Simulation summary

r2SCAN+rVV10 run on MnRhSe2 (Pmm2, orthorhombic), at 300 K finished: median group velocity of heat-carrying phonons along the direction of highest thermal conductivity = 1.5 km s⁻¹, median phonon lifetime (heat-carrying modes, κ_max direction) = 13 ps
r2SCAN+rVV10 run on K2CaThSe4 (P2/m, monoclinic), at 600 K finished: median group speed of heat-carrying modes in the direction of poorest heat conduction = 1.1 km s⁻¹, median relaxation time τ of the heat carriers in the most thermally resistive direction = 5.4 ps